First-principles data

Crystal & Space group & Method & Result \\
\hline
Sb2O2Se & I4/mmm & r²SCAN & in-plane (ab) hole effective mass 0.38 m₀; c-axis hole effective mass 16 m₀ \\
Am$_{2}$CCl$_{2}$N$_{2}$ & C2/m & r²SCAN & hole effective mass at 4° from the a* axis 1.3 m₀; hole eff. mass (b direction) 4.5 m₀; m$_{h}$ at 4° to [001] 20 m₀ \\
HgLa$_{2}$O$_{2}$S$_{2}$ & P4$_{2}$/nmc & r²SCAN & in-plane (ab) hole effective mass 0.82 m₀; c-axis hole effective mass 1.8 m₀ \\
Ba$_{8}$CuO$_{24}$W$_{3}$Y$_{4}$ & I4/mmm & r²SCAN & in-plane (ab) hole effective mass 23 m₀; c-axis hole effective mass 6.1 m₀ \\
C$_{14}$H$_{10}$ClN$_{3}$O$_{4}$ & P-1 & r²SCAN+rVV10 & hole eff. mass (b direction) 2.2 m₀ \\
Li$_{7}$MnN$_{4}$ (lithium manganese nitride) & P4$_{2}$/nmc & r²SCAN & in-plane (ab) hole effective mass 1.5 m₀ \\
C$_{2}$H$_{4}$N$_{12}$ & P2$_{1}$/c & r²SCAN+rVV10 & hole eff. mass (b direction) 10 m₀; hole effective mass m$_{h}$* at 11° to the [10−1] axis 26 m₀ \\
NiMoO$_{4}$ (nickel molybdenum oxide) & Cmcm & r²SCAN+U & hole eff. mass (b direction) 2.5 m₀; c-axis hole effective mass 2.9 m₀; a-axis hole effective mass 3.5 m₀ \\
Cu$_{2}$TiS$_{3}$ (copper titanium sulfide) & C2/m & r²SCAN & m$_{h}$* (9° from c*) 0.73 m₀; hole eff. mass (b direction) 0.89 m₀; hole eff. mass (9° from a) 1.1 m₀ \\
HfN$_{2}$SeTh & P2$_{1}$/m & r²SCAN & hole eff. mass (b direction) 0.49 m₀; hole effective mass m$_{h}$* at 4° to the [101] axis 1.1 m₀; hole effective mass along [10−1] 1.4 m₀ \\
NiPt(NH$_{3}$)$_{4}$(C$_{2}$O$_{4}$)$_{2}$·4H$_{2}$O & I222 & r²SCAN+U+rVV10 & hole eff. mass (b direction) 2.6 m₀; a-axis hole effective mass 27 m₀ \\
Ba$_{3}$SmRhO$_{6}$ (barium samarium rhodium oxide) & R-3c & r²SCAN & in-plane (ab) hole effective mass 7.0 m₀; c-axis hole effective mass 5.7 m₀ \\